First-principles data

compound; space group; system; method; enthalpy relative to the P63mc (form 1) structure [meV/atom]
2H-SiC; P63mc; at 12 GPa, started as wurtzite; PBEsol; 3.81